Computed values

r2SCAN+rVV10 gives atomic H adsorbed on Ge(110), with one H on each top Ge atom (coverage 0.74 per nm²) (remark: not checked against measurements; at best metastable, as a reacted form is lower in r2SCAN+rVV10; a bond of the surface opens) a ΔE_ads (negative means binding) of -1.02 eV and an energy of adsorption from half an isolated H₂ molecule of 1.31 eV.
r2SCAN+rVV10//rev-vdW-DF2 gives SiClF₃* on the Si-terminated RhSi(011) surface (MnP structure type, axes b < a < c) (remark: the same calculation in rev-vdW-DF2 missed its lab check) a binding energy to the surface (negative if bound) of -0.37 eV and a ΔEf [HF(g)/SiH₄(g)/HCl(g)/H₂(g) reference] of -5.35 eV.
vdW-DF2 predicts that atomic S adsorbed on TiN(111), with a full layer of NH in the places of the next N (coverage 1.08 per nm²) (remark: not checked against measurements; an idealized termination; a bond of the surface opens) has a ΔE_ads (negative means binding) of -3.43 eV.
RPA@PBEsol//r2SCAN+rVV10 predicts that RuCp2 adsorbed on fluorinated monoclinic HfO2(-111), with 18.3 F per nm² (molecular adsorbate, areal density 0.76 nm⁻²) (remark: not checked against measurements; the surface is metastable, as it has a lower form) has a ΔE_ads (negative means binding) of -0.48 eV.
r2SCAN+rVV10//rev-vdW-DF2 predicts that CH₃NCNCH₃ adsorbed on Si-terminated CoSi₂(111) with 16.1 × 10¹⁴ atoms/cm² of predeposited Si (A = 1.12 nm²) (remark: the same calculation in rev-vdW-DF2 missed its lab check on clean surfaces) has a binding energy to the surface (negative if bound) of -1.86 eV and a ΔΔE_ads vs. clean surface (positive = weaker binding) of 0.96 eV.
rev-vdW-DF2 gives CH3CH2I adsorbed on Ru(0001) precovered with 1.9 (EtCp) per nm² (1.59 nm² cell) (remark: this method missed its lab check on clean surfaces) a binding energy to the surface (negative if bound) of -1.24 eV.
optB88-vdW//rev-vdW-DF2 gives adsorbed MoBr₄ on Mo(110) with preadsorbed Zn at 14.3 atoms/nm² (A = 1.12 nm²) (remark: the same calculation in rev-vdW-DF2 missed its lab check on clean surfaces) a binding energy to the surface (negative if bound) of -2.49 eV.
r2SCAN+rVV10 gives NMe3 adsorbed on α-quartz SiO2(0001) with 9.7 geminal silanols per nm² (molecular adsorbate, areal density 0.70 nm⁻²) (remark: this method missed its lab check) a ΔE_ads (negative means binding) of -0.77 eV.
r2SCAN+rVV10 predicts that EtNH2 adsorbed on bare Co(0001) (coverage 1.19 per nm², intact) (remark: this method missed its lab check) has a ΔE_ads (negative means binding) of -1.22 eV.
HSE06-D3//r2SCAN+rVV10 predicts that SiMe4 adsorbed on fluorinated β-Ga2O3(010), with 2.9 terminal F and 8.7 bridging F per nm² (molecular adsorbate, areal density 0.73 nm⁻²) (remark: not checked against measurements; the surface is metastable, as it has a lower form; a bond of the surface opens) has a ΔE_ads (negative means binding) of -0.85 eV.
ωB97M-V//r2SCAN+rVV10 gives pyrrole adsorbed on hydroxylated α-Al2O3(0001), with 15.3 bridging OH per nm² (coverage 0.73 per nm², intact) (remark: not checked against measurements) a ΔE_ads (negative means binding) of -0.66 eV.
RPBE-D3//r2SCAN+rVV10 predicts that OH on clean Si(100)-p(2×2) with buckled dimers (molecular adsorbate, areal density 0.85 nm⁻²) (remark: the same calculation in r2SCAN+rVV10 missed its lab check) has a ΔE_ads (negative means binding) of -4.12 eV.
optB88-vdW//rev-vdW-DF2 gives c-CH(CH₃)CH₂CH₂CH₂CH₂ on HfN(100) with mixed Hf/N termination (remark: the same calculation in rev-vdW-DF2 missed its lab check; the program warned about an electronic state) a binding energy to the surface (negative if bound) of -0.71 eV and a ΔE_form (ref. CH₄(g) and H₂(g)) of 3.31 eV.
r2SCAN+rVV10 predicts that Cu(111) with adsorbed HO₂ and no other surface species or termination layer (molecular adsorbate, areal density 1.14 nm⁻²) (remark: this method missed its lab check; at best metastable, as a reacted form is lower in r2SCAN+rVV10) has a ΔE_ads (negative means binding) of -1.93 eV.
HSE06-D3//r2SCAN+rVV10 predicts that RuCp2 adsorbed on hydroxylated rutile SnO2(110), with 4.7 terminal OH and 4.7 bridging OH per nm² (coverage 0.78 per nm², intact) (remark: not checked against measurements; the gap nearly closes, so it's sensitive to the cell and method; depends on the slab's thickness) has a ΔE_ads (negative means binding) of -0.69 eV.
optB88-vdW//rev-vdW-DF2 predicts that CH₃OH adsorbed on CsCl-type RuSi(110) with Ru/Si termination (remark: the same calculation in rev-vdW-DF2 missed its lab check) has a binding energy to the surface (negative if bound) of -0.61 eV and a reaction energy to form it from the gases CH₄, H₂O and H₂ of 0.54 eV.
r2SCAN+rVV10 predicts that PH₃ adsorbed on a free-standing hexagonal BN monolayer (molecular adsorbate, areal density 0.74 nm⁻²) (remark: not checked against measurements) has a ΔE_ads (negative means binding) of -0.19 eV.
RPBE//rev-vdW-DF2 predicts that CH₃ adsorbed on the Ir(211) surface (remark: the same calculation in rev-vdW-DF2 missed its lab check) has a binding energy to the surface (negative if bound) of -2.18 eV and a ΔE_form (ref. CH₄(g) and H₂(g)) of 0.19 eV.
r2SCAN+rVV10 gives Pt(111) with adsorbed NH₂ and no other surface species or termination layer (molecular adsorbate, areal density 0.94 nm⁻²) (remark: this method missed its lab check; the program warned about an electronic state) a ΔE_ads (negative means binding) of -2.69 eV.
ωB97M-V//r2SCAN+rVV10 predicts that EtOH adsorbed on fluorinated bixbyite Y2O3(111), with 3.1 bridging F per nm² (coverage 0.52 per nm², intact) (remark: not checked against measurements) has a ΔE_ads (negative means binding) of -1.26 eV.
rev-vdW-DF2//r2SCAN+rVV10 gives CF₂ adsorbed on hydroxylated wurtzite ZnO(0001) with 5.6 bridging OH per nm² (molecular adsorbate, areal density 0.92 nm⁻²) (remark: not checked against measurements; the slab has an unscreened polarization field; at best metastable, as a reacted form is lower in r2SCAN+rVV10; a bond of the surface opens) a ΔE_ads (negative means binding) of -2.10 eV.
RPBE//rev-vdW-DF2 gives CH₃NCH₂ on Al-terminated Al₃Ti(110) (remark: the same calculation in rev-vdW-DF2 missed its lab check) a binding energy to the surface (negative if bound) of -0.39 eV and a reaction energy to form it from the gases CH₄, NH₃ and H₂ of 2.93 eV.
rev-vdW-DF2 predicts that the clean Ti(0001) surface with adsorbed methanol (molecular adsorbate, areal density 0.84 nm⁻²) (remark: the same calculation in r2SCAN+rVV10 missed its lab check; the program warned about an electronic state; at best metastable, as a reacted form is lower in r2SCAN+rVV10) has a ΔE_ads (negative means binding) of -1.04 eV.
r2SCAN+rVV10 predicts that thiophene adsorbed on bare cubic TaN(100), distorted (molecular adsorbate, areal density 0.65 nm⁻²) (remark: this method missed its lab check; the thin slab distorts; the surface is metastable, as it has a lower form) has a ΔE_ads (negative means binding) of -2.71 eV.